Relaxed structures from a DFT study of a regular Hf-O bond near the interface of orthorhombic Hf0.5Zr0.5O2(100) on amorphous Al2O3

They can include metastable forms and reference structures, such as a clean host or a free molecule. Learned potentials proposed many of the starting structures, and made any amorphous part.

A reaction's end (Al54H2Hf25O182Zr25), relaxed in r2SCAN:
288
Lattice="11.3069 0 0 0.0483 11.343 0 0 0 24.4208" pbc="T T T"
O 6.201 1.6 0.095
O 7.112 3.986 0.053
O 3.614 8.203 0.089
O 7.488 8.727 0.101
O 4.495 10.78 0.07
O 1.404 3.426 0.162
O 4.689 4.494 0.217
O 8.627 6.137 0.157
O 10.076 10.101 0.365
O 8.946 2.178 0.451
O 11.132 6.47 0.509
O 1.827 11.006 0.496
Zr 6.429 11.1 0.938
Zr 4.145 6.405 1.038
Zr 1.923 1.664 1.133
Zr 8.872 4.271 1.151
Zr 11.107 8.344 1.221
Hf 1.084 5.087 1.411
Hf 9.879 0.634 1.539
Hf 5.548 3.055 1.456
Hf 7.553 7.238 1.49
Hf 3.261 9.748 1.451
O 3.799 1.833 1.786
O 1.56 8.61 2.05
O 8.178 10.965 1.951
O 10.666 4.037 2.051
O 5.946 6.18 2.21
O 9.454 7.938 2.402
O 5.104 10.222 2.449
O 0.429 1.147 2.481
O 2.812 5.65 2.507
O 7.328 3.42 2.551
O 6.077 1.228 2.702
O 3.881 8.014 2.722
O 1.648 3.41 2.779
O 8.388 5.69 2.789
O 10.59 10.289 2.846
O 0.393 6.415 3.091
O 7.114 8.558 3.096
O 2.661 10.955 3.105
O 9.409 1.783 3.195
O 4.896 3.954 3.207
Zr 4.373 0.644 3.726
Zr 8.826 9.667 3.711
Zr 11.171 2.901 3.78
Zr 2.137 7.439 3.787
Zr 6.612 5.142 3.86
Hf 7.578 1.853 4.07
Hf 3.094 4.098 4.107
Hf 9.903 6.384 4.074
Hf 5.35 8.662 4.086
Hf 0.827 10.907 4.093
O 3.204 2.034 4.615
O 0.974 8.872 4.638
O 7.751 11.13 4.617
O 10.039 4.355 4.654
O 5.468 6.628 4.683
O 0.179 1.287 5.118
O 2.439 5.833 5.109
O 9.248 8.109 5.085
O 4.72 10.396 5.11
O 6.971 3.542 5.176
O 5.833 1.308 5.37
O 1.341 3.559 5.411
O 8.125 5.845 5.381
O 3.589 8.133 5.393
O 10.401 10.382 5.431
O 8.884 2.034 5.816
O 4.388 4.304 5.823
O 11.16 6.577 5.813
O 6.663 8.859 5.795
O 2.129 11.088 5.825
Zr 1.993 1.794 6.409
Zr 8.785 4.097 6.417
Zr 4.269 6.369 6.414
Zr 11.052 8.643 6.413
Zr 6.539 10.907 6.397
Hf 10.011 0.626 6.723
Hf 5.541 2.889 6.737
Hf 0.995 5.156 6.723
Hf 7.801 7.435 6.719
Hf 3.29 9.704 6.756
O 6.126 6.272 7.248
O 3.829 1.737 7.297
O 10.617 4.002 7.318
O 1.576 8.589 7.304
O 8.357 10.824 7.306
O 0.491 1.112 7.721
O 2.765 5.662 7.676
O 7.311 3.408 7.752
O 9.567 7.955 7.765
O 5.084 10.211 7.788
O 6.196 1.161 8.037
O 8.507 5.672 8.001
O 3.938 7.96 8.046
O 10.695 10.205 8.036
O 1.656 3.387 8.058
O 9.448 1.775 8.492
O 4.961 3.999 8.463
O 0.434 6.292 8.478
O 7.2 8.514 8.459
O 2.728 10.833 8.496
Zr 6.688 5.163 9.03
Zr 2.182 7.365 9.048
Zr 4.448 0.59 9.053
Zr 11.168 2.866 9.063
Zr 8.894 9.709 9.082
Hf 3.174 4.004 9.343
Hf 0.868 10.846 9.297
Hf 7.649 1.86 9.428
Hf 9.934 6.385 9.38
Hf 5.431 8.536 9.452
O 3.261 1.979 9.944
O 5.453 6.525 9.854
O 1.045 8.832 9.961
O 7.748 11.173 9.97
O 10.173 4.366 10.086
O 2.644 5.741 10.189
O 0.274 1.217 10.285
O 7.119 3.597 10.339
O 9.357 8.118 10.409
O 4.779 10.338 10.506
O 8.135 5.882 10.563
O 10.367 10.433 10.629
O 5.789 1.374 10.74
O 1.378 3.524 10.75
O 3.627 8.028 10.799
O 6.841 8.899 11.009
O 8.936 1.988 11.19
O 4.45 4.157 11.183
O 11.139 6.592 11.211
O 2.167 10.995 11.171
Zr 1.966 1.637 11.565
Zr 11.111 8.73 11.649
Zr 8.677 4.137 11.693
Zr 4.127 6.148 11.735
Zr 6.57 10.852 11.674
Hf 0.675 4.957 11.996
Hf 7.904 7.403 11.973
Hf 3.344 9.617 12.041
Hf 10.068 0.607 12.178
Hf 5.325 2.724 12.331
O 5.952 6.83 12.347
O 2.24 5.976 12.637
O 8.468 10.704 12.703
O 0.432 1.602 12.844
O 10.413 3.961 12.811
O 1.635 8.515 12.8
O 3.437 1.989 12.931
O 7.185 3.264 13.004
O 8.374 5.697 13.129
O 9.69 8.085 13.102
O 11.163 10.293 13.107
O 5.994 0.789 13.211
O 5.077 9.556 13.202
O 3.96 7.08 13.828
O 7.418 8.306 13.805
O 1.378 3.966 13.899
Al 5.7 7.764 13.931
O 2.865 10.441 13.916
O 9.586 1.787 14.047
O 4.336 4.072 13.962
Al 2.07 7.066 14.075
Al 8.697 9.526 14.062
Al 11.212 2.761 14.162
Al 1.22 9.857 14.207
Al 8.101 2.649 14.378
Al 2.9 2.96 14.383
O 0.238 6.361 14.439
Al 10.114 7.33 14.711
Al 6.398 0.3 14.836
Al 7.758 5.644 14.782
O 6.093 6.103 14.846
Al 4.399 5.533 14.99
Al 4.207 9.907 15.002
O 1.544 2.028 15.186
O 7.77 10.533 15.248
O 1.6 8.374 15.288
O 7.034 1.781 15.427
O 8.186 4.059 15.445
Al 0.87 4.986 15.443
O 2.567 5.758 15.429
O 9.989 9.007 15.39
O 5.293 8.527 15.525
O 10.82 3.828 15.687
O 0.697 10.838 15.651
O 8.928 6.57 15.774
O 5.053 11.298 15.788
O 3.845 2.634 16.016
H 4.697 2.994 16.338
Al 1.39 0.878 16.431
O 3.21 9.942 16.549
Al 10.927 9.876 16.612
H 3.475 2.052 16.732
Al 9.401 3.937 16.746
O 4.452 5.152 16.811
Al 8.16 10.299 16.944
Al 6.121 8.149 17.026
Al 2.17 8.65 16.951
Al 7.273 2.01 17.133
O 1.091 5.23 17.283
O 7.849 8.634 17.348
O 9.001 2.307 17.396
Al 2.864 5.695 17.397
O 9.755 10.852 17.441
O 6.669 6.489 17.487
Al 4.32 11.008 17.455
O 2.758 0.854 17.626
O 6.208 3.234 17.606
O 7.232 0.307 17.692
Al 8.546 6.877 17.681
O 0.337 1.316 17.776
Al 5.876 4.917 17.823
O 3.03 7.405 17.784
O 0.685 9.161 17.834
O 5.337 9.446 17.938
O 8.978 5.069 18.031
Al 9.98 1.104 18.342
O 10.301 7.165 18.293
Al 0.182 5.865 18.642
O 5.003 0.382 18.936
Al 1.593 1.131 19.101
O 3.103 5.349 19.244
Al 11.321 8.342 19.329
Al 6.826 0.144 19.395
O 1.186 7.006 19.535
O 5.853 4.909 19.607
Al 4.98 9.205 19.615
O 1.647 2.871 19.703
O 7.967 6.818 19.742
Al 3.029 7.241 19.728
O 10.181 2.167 19.816
O 10.826 4.77 19.843
O 4.971 7.469 19.845
O 3.203 9.216 19.827
O 8.809 0.233 19.88
Al 9.016 5.16 19.984
O 0.5 11.214 19.963
O 9.795 8.928 20.147
Al 3.023 3.912 20.216
O 6.793 1.661 20.299
O 4.416 2.858 20.342
O 8.067 3.735 20.32
Al 6.285 6.436 20.303
O 6.384 10.073 20.326
O 2.738 0.546 20.37
Al 4.401 1.104 20.416
Al 0.076 3.232 20.432
Al 6.233 3.401 20.52
Al 8.576 2.028 20.62
Al 2.03 10.267 20.714
Al 10.236 10.61 20.653
O 0.792 8.979 20.97
Al 8.877 7.715 21.152
O 9.28 6.011 21.6
O 3.012 7.202 21.788
O 4.967 0.327 21.931
O 2.49 4.329 21.909
O 7.706 8.731 22.026
O 0.226 2.773 22.13
O 6.364 6.252 22.051
Al 6.296 10.329 22.087
O 6.218 3.508 22.31
O 8.731 2.073 22.382
O 0.444 6.376 22.439
Al 0.253 8.132 22.403
O 2.763 10.148 22.384
O 10.26 10.617 22.401
O 5.263 8.919 22.511
Al 2.11 5.933 22.631
Al 3.557 8.588 22.782
Al 1.799 3.015 22.915
O 9.847 8.028 22.895
Al 3.636 0.163 23.111
Al 6.55 7.798 23.083
Al 10.049 6.014 23.299
O 2.738 1.63 23.359
Al 7.321 2.494 23.433
Al 10.182 2.478 23.404
Al 6.04 4.987 23.405
Al 8.827 9.611 23.399
O 7.421 10.906 23.351
O 10.031 4.233 23.769
O 0.814 8.965 23.811
Al 0.243 10.705 23.805
O 11.143 1.12 24.23
O 5.921 6.699 24.317
O 2.415 5.857 24.357

A reaction's end (Al54H2Hf25O182Zr25), relaxed in r2SCAN:
288
Lattice="11.3069 0 0 0.0483 11.343 0 0 0 24.4208" pbc="T T T"
O 7.123 3.977 0.013
O 6.205 1.607 0.076
O 3.619 8.204 0.09
O 7.496 8.736 0.112
O 4.503 10.788 0.076
O 1.404 3.426 0.161
O 4.702 4.499 0.213
O 8.631 6.137 0.157
O 10.083 10.104 0.367
O 9.005 2.186 0.494
O 11.139 6.475 0.513
O 1.837 11.004 0.5
Zr 6.444 11.102 0.926
Zr 4.15 6.406 1.036
Zr 1.931 1.665 1.126
Zr 8.877 4.261 1.141
Zr 11.115 8.35 1.223
Hf 5.556 3.056 1.445
Hf 1.088 5.088 1.408
Hf 3.272 9.748 1.449
Hf 9.894 0.632 1.538
Hf 7.559 7.233 1.49
O 3.809 1.837 1.784
O 8.188 10.965 1.955
O 10.668 4.057 2.063
O 1.572 8.609 2.051
O 5.951 6.175 2.212
O 9.461 7.934 2.402
O 5.117 10.22 2.449
O 0.438 1.146 2.48
O 7.332 3.419 2.54
O 2.819 5.649 2.506
O 6.089 1.228 2.691
O 3.892 8.011 2.72
O 1.654 3.409 2.775
O 8.392 5.686 2.79
O 10.607 10.274 2.844
O 0.403 6.418 3.095
O 7.123 8.553 3.099
O 2.674 10.954 3.105
O 9.422 1.775 3.209
O 4.905 3.949 3.205
Zr 4.384 0.646 3.716
Zr 8.835 9.665 3.702
Zr 11.177 2.902 3.774
Zr 2.146 7.438 3.782
Zr 6.619 5.139 3.855
Hf 7.587 1.85 4.062
Hf 3.102 4.095 4.1
Hf 9.909 6.38 4.065
Hf 5.359 8.662 4.08
Hf 0.838 10.906 4.086
O 3.211 2.032 4.611
O 0.988 8.873 4.639
O 7.756 11.129 4.615
O 10.046 4.353 4.659
O 5.479 6.626 4.686
O 0.189 1.286 5.113
O 2.45 5.831 5.107
O 9.257 8.105 5.081
O 4.728 10.396 5.106
O 6.981 3.539 5.177
O 5.84 1.31 5.365
O 1.348 3.559 5.407
O 8.132 5.842 5.381
O 3.598 8.131 5.388
O 10.406 10.38 5.423
O 8.887 2.033 5.819
O 4.396 4.299 5.825
O 11.17 6.578 5.81
O 6.67 8.857 5.794
O 2.138 11.088 5.821
Zr 2 1.793 6.398
Zr 8.792 4.096 6.412
Zr 4.279 6.366 6.409
Zr 11.057 8.641 6.402
Zr 6.551 10.906 6.387
Hf 10.02 0.624 6.711
Hf 5.55 2.887 6.737
Hf 1.004 5.157 6.713
Hf 7.81 7.432 6.713
Hf 3.299 9.702 6.741
O 3.838 1.734 7.293
O 10.627 4.004 7.313
O 6.134 6.266 7.251
O 1.583 8.592 7.299
O 8.367 10.822 7.302
O 0.498 1.112 7.707
O 2.772 5.66 7.673
O 7.32 3.407 7.765
O 9.576 7.951 7.76
O 5.092 10.207 7.782
O 6.205 1.156 8.03
O 8.513 5.67 8.001
O 3.948 7.959 8.036
O 10.705 10.202 8.028
O 1.67 3.385 8.056
O 9.459 1.773 8.483
O 4.966 3.998 8.474
O 0.441 6.29 8.476
O 7.212 8.517 8.451
O 2.737 10.836 8.488
Zr 4.449 0.585 9.033
Zr 6.693 5.162 9.031
Zr 2.185 7.375 9.035
Zr 11.173 2.872 9.052
Zr 8.906 9.703 9.073
Hf 3.17 4.024 9.339
Hf 0.875 10.847 9.284
Hf 7.666 1.855 9.416
Hf 9.944 6.377 9.375
Hf 5.439 8.547 9.433
O 5.462 6.533 9.848
O 3.304 2.002 9.957
O 1.055 8.838 9.96
O 7.768 11.169 9.965
O 10.157 4.356 10.075
O 2.659 5.763 10.181
O 0.296 1.223 10.257
O 7.076 3.576 10.369
O 9.374 8.111 10.406
O 4.795 10.338 10.495
O 8.138 5.871 10.563
O 10.383 10.436 10.623
O 5.814 1.339 10.709
O 1.383 3.547 10.74
O 3.634 8.051 10.78
O 6.859 8.89 10.995
O 8.945 1.991 11.174
O 4.449 4.195 11.233
O 11.159 6.581 11.212
O 2.187 11.014 11.161
Zr 1.974 1.657 11.547
Zr 11.126 8.731 11.649
Zr 8.685 4.135 11.698
Zr 4.147 6.196 11.707
Zr 6.591 10.822 11.674
Hf 0.689 4.96 12.022
Hf 7.926 7.402 11.973
Hf 3.346 9.633 12.036
Hf 10.074 0.608 12.164
Hf 5.39 2.684 12.203
O 5.969 6.847 12.345
O 2.28 5.946 12.651
O 8.485 10.7 12.693
O 0.413 1.646 12.79
O 10.415 3.973 12.82
O 1.652 8.507 12.791
O 3.444 2.07 12.91
O 7.189 3.249 12.992
O 8.37 5.698 13.13
O 9.709 8.083 13.096
O 11.187 10.304 13.101
O 6.002 0.79 13.195
O 5.084 9.559 13.185
O 3.978 7.087 13.828
O 7.433 8.331 13.79
O 1.393 3.947 13.94
Al 5.72 7.791 13.921
O 2.868 10.447 13.913
O 9.562 1.787 14.038
O 4.523 4.081 14.071
Al 2.078 7.064 14.071
Al 8.705 9.544 14.072
Al 11.18 2.744 14.182
Al 1.224 9.857 14.224
Al 8.086 2.657 14.392
Al 2.755 2.799 14.435
O 0.252 6.35 14.411
Al 10.134 7.334 14.706
Al 6.379 0.335 14.843
H 4.842 3.525 14.829
Al 7.768 5.666 14.792
O 6.114 6.157 14.862
Al 4.208 9.911 15.009
O 1.347 1.92 15.139
Al 4.405 5.643 15.057
O 7.768 10.571 15.24
O 1.599 8.364 15.282
O 6.986 1.828 15.443
O 8.169 4.074 15.45
O 2.579 5.785 15.433
O 9.989 9.011 15.381
Al 0.88 4.989 15.452
O 5.303 8.538 15.518
O 10.804 3.855 15.684
O 0.704 10.793 15.686
O 3.781 2.695 15.841
O 8.95 6.579 15.772
O 5.043 11.302 15.787
Al 1.373 0.852 16.465
O 3.214 9.928 16.539
H 3.583 2.19 16.635
Al 10.91 9.86 16.634
Al 9.394 3.945 16.752
O 4.477 5.208 16.836
Al 8.143 10.321 16.943
Al 6.128 8.154 17.026
Al 2.161 8.651 16.952
Al 7.259 2.035 17.154
O 1.093 5.237 17.283
O 7.854 8.649 17.331
O 9.008 2.301 17.367
Al 2.869 5.692 17.417
O 9.743 10.854 17.445
O 6.689 6.497 17.495
Al 4.295 11.025 17.453
O 7.221 0.326 17.698
O 2.724 0.8 17.66
Al 8.553 6.889 17.688
O 0.324 1.319 17.798
O 6.344 3.268 17.833
O 3.019 7.409 17.791
O 0.682 9.156 17.846
Al 5.88 4.926 17.856
O 5.339 9.452 17.927
O 8.999 5.083 18.036
Al 9.966 1.112 18.343
O 10.304 7.178 18.296
Al 0.178 5.868 18.643
O 4.992 0.361 18.953
Al 1.589 1.126 19.116
O 3.092 5.353 19.251
Al 11.326 8.344 19.343
Al 6.822 0.15 19.402
O 1.183 7.004 19.546
O 5.811 4.964 19.642
Al 4.972 9.235 19.603
O 1.638 2.871 19.708
O 7.97 6.832 19.75
Al 3.028 7.252 19.731
O 10.164 2.176 19.819
O 3.195 9.231 19.825
O 8.804 0.237 19.883
O 10.826 4.776 19.85
O 4.966 7.501 19.854
Al 9.014 5.165 19.988
O 0.498 11.212 19.98
Al 3.018 3.909 20.211
O 9.799 8.932 20.156
O 6.787 1.652 20.33
O 4.409 2.855 20.307
O 8.059 3.744 20.321
Al 6.282 6.474 20.318
O 6.39 10.072 20.328
O 2.729 0.559 20.405
Al 4.396 1.107 20.423
Al 0.068 3.233 20.433
Al 6.222 3.411 20.442
Al 8.565 2.037 20.629
Al 2.027 10.272 20.725
Al 10.229 10.616 20.657
O 0.798 8.976 20.982
Al 8.88 7.719 21.159
O 9.282 6.015 21.605
O 3.018 7.202 21.791
O 4.971 0.331 21.938
O 2.491 4.322 21.91
O 7.716 8.744 22.035
O 0.215 2.769 22.132
O 6.379 6.282 22.063
Al 6.302 10.333 22.085
O 6.178 3.537 22.261
O 8.71 2.085 22.398
O 0.449 6.372 22.445
Al 0.259 8.127 22.41
O 2.766 10.145 22.394
O 10.255 10.62 22.405
O 5.271 8.929 22.526
Al 2.116 5.928 22.628
Al 3.565 8.587 22.781
Al 1.791 3.009 22.911
O 9.854 8.027 22.903
Al 3.638 0.163 23.113
Al 6.559 7.814 23.097
Al 10.054 6.015 23.3
O 2.74 1.631 23.366
Al 7.244 2.516 23.351
Al 10.175 2.477 23.416
Al 6.043 5.003 23.387
Al 8.836 9.616 23.399
O 7.423 10.909 23.355
O 10.042 4.236 23.77
O 0.819 8.965 23.816
Al 0.249 10.704 23.801
O 11.16 1.114 24.221
O 5.928 6.709 24.326
O 2.424 5.856 24.356

A reaction's end (Al54H2Hf25O182Zr25), relaxed in r2SCAN:
288
Lattice="11.3069 0 0 0.0483 11.343 0 0 0 24.4208" pbc="T T T"
O 6.199 1.591 0.055
O 1.377 3.408 0.138
O 3.624 8.175 0.114
O 7.515 8.712 0.149
O 4.496 10.775 0.11
O 4.705 4.475 0.207
O 8.625 6.122 0.152
O 10.094 10.08 0.39
O 9.045 2.178 0.524
O 11.139 6.447 0.504
O 1.83 10.986 0.521
Zr 6.443 11.087 0.927
Zr 4.146 6.379 1.047
Zr 1.916 1.656 1.122
Zr 8.865 4.238 1.12
Zr 11.109 8.315 1.228
Hf 5.544 3.029 1.433
Hf 1.077 5.061 1.399
Hf 9.892 0.61 1.542
Hf 7.553 7.203 1.508
Hf 3.263 9.725 1.462
O 3.794 1.816 1.791
O 8.182 10.947 1.969
O 10.651 4.05 2.068
O 1.558 8.589 2.064
O 5.931 6.154 2.227
O 9.45 7.907 2.414
O 0.426 1.125 2.488
O 7.311 3.399 2.523
O 2.8 5.626 2.515
O 5.105 10.196 2.472
O 6.074 1.204 2.679
O 3.875 7.983 2.728
O 1.638 3.383 2.763
O 8.373 5.654 2.79
O 10.592 10.251 2.858
O 0.382 6.399 3.091
O 7.107 8.523 3.114
O 2.658 10.922 3.125
O 9.406 1.749 3.222
O 4.882 3.92 3.205
Zr 4.363 0.629 3.711
Zr 8.816 9.648 3.704
Zr 11.154 2.883 3.769
Zr 2.122 7.417 3.782
Zr 6.595 5.113 3.855
Hf 7.565 1.825 4.055
Hf 3.079 4.07 4.099
Hf 9.888 6.353 4.062
Hf 5.335 8.644 4.081
Hf 0.815 10.886 4.092
O 3.176 2.005 4.614
O 0.953 8.849 4.645
O 7.719 11.104 4.618
O 10.01 4.323 4.66
O 5.451 6.6 4.695
O 0.153 1.266 5.128
O 2.422 5.807 5.123
O 9.223 8.078 5.086
O 4.692 10.379 5.12
O 6.949 3.51 5.172
O 5.803 1.291 5.356
O 1.315 3.538 5.397
O 8.099 5.815 5.378
O 3.562 8.113 5.375
O 10.365 10.358 5.425
O 8.842 2.002 5.829
O 4.354 4.271 5.834
O 11.136 6.548 5.805
O 6.63 8.837 5.803
O 2.09 11.066 5.836
Zr 1.958 1.773 6.399
Zr 8.756 4.065 6.408
Zr 4.234 6.348 6.402
Zr 11.014 8.617 6.394
Zr 6.514 10.892 6.383
Hf 9.988 0.599 6.717
Hf 5.505 2.857 6.735
Hf 0.971 5.128 6.718
Hf 7.768 7.404 6.702
Hf 3.269 9.682 6.733
O 3.796 1.694 7.29
O 10.591 3.965 7.305
O 6.089 6.234 7.251
O 1.547 8.558 7.287
O 8.326 10.8 7.303
O 0.462 1.093 7.741
O 2.74 5.637 7.715
O 7.268 3.39 7.765
O 9.528 7.931 7.759
O 5.059 10.179 7.794
O 6.161 1.132 8.024
O 1.625 3.366 8.049
O 8.46 5.647 7.993
O 3.911 7.934 7.994
O 10.661 10.182 8.025
O 0.381 6.272 8.447
O 7.17 8.485 8.449
O 9.408 1.749 8.487
O 4.908 3.947 8.494
O 2.693 10.786 8.493
Zr 4.399 0.561 9.04
Zr 6.632 5.139 9.02
Zr 2.125 7.371 8.999
Zr 11.122 2.841 9.055
Zr 8.852 9.699 9.074
Hf 9.883 6.388 9.339
Hf 0.833 10.81 9.294
Hf 7.61 1.841 9.413
Hf 3.107 3.976 9.364
Hf 5.392 8.548 9.393
O 5.366 6.506 9.827
O 3.197 1.94 9.939
O 0.935 8.801 9.908
O 10.116 4.367 10.026
O 7.715 11.16 9.964
O 2.432 5.701 10.25
O 0.194 1.171 10.323
O 7.037 3.571 10.365
O 9.299 8.103 10.415
O 4.742 10.3 10.496
O 8.081 5.866 10.558
O 10.299 10.433 10.624
O 5.737 1.334 10.7
O 1.323 3.443 10.715
O 3.513 8.025 10.651
O 6.797 8.865 10.994
O 11.128 6.625 11.147
O 8.909 2.015 11.167
O 4.363 4.203 11.234
O 2.107 10.893 11.181
Zr 1.884 1.533 11.551
Zr 4.091 6.243 11.648
Zr 11.057 8.756 11.642
Zr 8.651 4.143 11.677
Zr 6.518 10.829 11.682
Hf 0.791 5.066 11.803
Hf 7.884 7.4 11.967
Hf 3.38 9.504 12.091
Hf 10.016 0.607 12.176
Hf 5.344 2.709 12.217
O 5.913 6.815 12.328
O 10.527 4.133 12.69
O 8.45 10.659 12.704
O 3.431 1.948 12.782
O 2.318 5.82 12.775
O 1.489 8.49 12.793
O 0.39 1.635 12.958
O 7.098 3.38 12.974
O 8.339 5.693 13.12
O 9.681 8.063 13.134
O 5.192 9.725 13.142
O 11.123 10.348 13.104
O 6.126 0.888 13.18
O 3.797 7.641 13.392
O 7.381 8.246 13.848
O 9.415 2.007 13.915
Al 5.607 7.791 13.873
O 2.858 10.428 13.858
Al 10.971 2.977 14.002
Al 2.108 7.119 14.072
Al 8.695 9.489 14.085
O 1.409 3.702 14.199
O 4.432 3.752 14.193
Al 1.196 9.886 14.189
Al 2.949 2.79 14.277
Al 7.912 2.764 14.395
O 0.329 6.361 14.52
Al 6.47 0.318 14.796
Al 7.671 5.774 14.758
O 5.918 6.08 14.777
Al 10.189 7.339 14.753
Al 4.198 9.939 14.976
Al 4.483 5.162 15.212
O 1.653 8.431 15.294
O 7.852 10.574 15.263
O 2.785 5.829 15.394
O 10.069 9.038 15.391
O 6.98 1.82 15.491
O 8.018 4.175 15.456
Al 0.936 4.947 15.472
O 5.183 8.476 15.477
O 10.726 3.908 15.639
O 0.747 10.97 15.61
O 2.746 1.822 15.666
O 8.912 6.622 15.747
O 5.159 11.201 15.704
H 4.091 1.923 16.478
O 3.187 10.11 16.492
Al 1.756 0.719 16.565
Al 10.984 9.983 16.59
Al 9.29 4.014 16.701
O 4.463 4.875 16.977
Al 6.088 8.193 16.981
Al 2.246 8.73 16.956
Al 8.173 10.355 16.986
O 4.826 1.755 17.166
Al 7.168 2.013 17.215
O 8.982 2.337 17.261
O 1.181 5.243 17.255
O 7.841 8.673 17.318
O 6.639 6.521 17.413
O 9.788 10.941 17.444
Al 2.937 5.724 17.457
Al 4.419 11.141 17.471
O 0.495 1.389 17.69
Al 8.551 6.937 17.682
O 7.223 0.311 17.8
O 3.117 7.448 17.755
O 0.723 9.224 17.806
H 4.619 2.32 17.925
Al 5.953 4.96 17.944
O 5.32 9.481 17.865
O 2.749 0.547 18.028
O 8.949 5.13 18.018
Al 10.121 1.273 18.11
O 6.573 3.356 18.082
O 10.336 7.194 18.252
Al 0.224 5.896 18.609
O 4.995 0.099 19.201
Al 1.592 1.112 19.23
O 3.112 5.398 19.285
Al 0.053 8.385 19.308
Al 6.926 0.088 19.543
O 1.229 7.051 19.479
Al 4.971 9.402 19.574
O 10.171 2.129 19.711
O 1.637 2.889 19.715
O 5.813 5.05 19.703
O 7.969 6.869 19.725
O 10.834 4.775 19.775
Al 3.08 7.318 19.753
O 4.989 7.616 19.85
O 3.183 9.26 19.835
Al 9.02 5.183 19.962
O 0.501 11.212 20
O 8.734 0.18 20.109
O 9.828 8.935 20.139
O 4.423 2.827 20.151
Al 3.033 3.916 20.205
O 6.787 1.665 20.329
Al 6.278 3.428 20.346
O 8.126 3.737 20.346
Al 0.043 3.229 20.392
Al 6.278 6.575 20.352
O 6.495 9.963 20.384
Al 4.395 1.088 20.514
O 2.696 0.628 20.64
Al 8.585 1.997 20.624
Al 10.229 10.62 20.683
Al 2.041 10.277 20.777
O 0.82 8.965 20.991
Al 8.909 7.73 21.146
O 9.315 6.027 21.567
O 3.053 7.181 21.8
O 2.521 4.285 21.915
O 5.022 0.31 22.001
O 0.188 2.752 22.094
O 6.411 6.297 22.079
O 7.766 8.714 22.089
Al 6.347 10.285 22.119
O 6.132 3.543 22.196
O 8.696 2.077 22.405
O 0.479 6.349 22.429
Al 0.291 8.11 22.418
O 2.797 10.097 22.434
O 10.295 10.577 22.432
Al 2.142 5.899 22.627
O 5.311 8.908 22.595
Al 3.608 8.554 22.806
Al 1.773 2.968 22.889
O 9.891 7.995 22.923
Al 3.642 0.141 23.131
Al 6.601 7.792 23.143
Al 7.178 2.505 23.273
Al 10.062 6.008 23.288
O 2.744 1.616 23.4
Al 10.162 2.462 23.421
Al 6.037 4.992 23.365
Al 8.867 9.589 23.425
O 7.453 10.881 23.395
O 10.039 4.227 23.755
O 0.836 8.937 23.839
Al 0.266 10.677 23.823
O 11.167 1.095 24.215
O 5.928 6.679 24.343
O 7.125 3.945 24.382
O 2.429 5.829 24.359
